Computed values

With r2SCAN, we obtain for Fe₃Nb₂Ge (P6₃/mmc, hexagonal) an interband ε2 (3 eV) of 17 and an interband ε2 (5 eV) of 10.

With r2SCAN+rVV10, we obtain for CdBiO₂At (P2₁/m, monoclinic) a hole mass (along b) of 0.46 m_e, a hole mass (along c) of 2.0 m_e and a hole mass (normal to the bc plane) of 42 m_e.

Calculations on IrPd4Al5 (P4/mmm) with r2SCAN yield a states at Fermi level with spin-orbit coupling of 0.27 per eV per atom.

Calculations on AuAg₂Te₂ (C2/m, monoclinic) with r2SCAN+rVV10 yield a mean Bader charge (Ag) of 0.15 e, a mean Bader charge (Au) of -0.20 e and a mean Bader charge (Te) of -0.05 e.

With HSE06, we obtain for HgTeCl (C2/m, monoclinic) a calculated band gap of 1.26 eV.

Calculations on In₉Au₂Y₃ (Immm, orthorhombic) with r2SCAN yield a plasma frequency of 3.52 eV, a rms Fermi velocity of 6.10 ×10⁵ m/s, a resistivity times mean free path of 26.1 ×10⁻¹⁶ Ω m², a lowest plasma frequency of 2.64 eV, a highest plasma frequency of 3.96 eV and a resistivity times mean free path along best axis of 21.2 ×10⁻¹⁶ Ω m².

With r2SCAN+rVV10, we obtain for C₁₇H₁₆OS (P-1, triclinic) an elastic constant (C44) of 7.6 GPa, an elastic constant (C55) of 6.3 GPa, an elastic constant (C66) of 2.8 GPa, an elastic constant (C14) of -0.5 GPa, an elastic constant (C15) of 0.1 GPa and an elastic constant (C16) of 1.2 GPa.

With r2SCAN, we obtain for GaIn₂Hf₉ (P4/mmm, tetragonal) a mean Bader charge (Hf) of 0.44 e, a mean Bader charge (In) of -1.29 e and a mean Bader charge (Ga) of -1.36 e.